Computed values

The reaction N-H* + FeCp2 → N-Fe(C5H5)* + CpH (first ligand exchange) on β-Si₃N₄(0001) surface with 6.0 NH₂/nm² and 6.0 NH/nm² (1.50 nm² surface cell) was studied in r2SCAN+rVV10 (remark: its electronic state is in doubt), where its zero-point vibrational contribution to the activation energy out of the adsorbed precursor state equals -0.18 eV and its change in the transition-state energy on including ZPE, versus separated reactants equals -0.16 eV.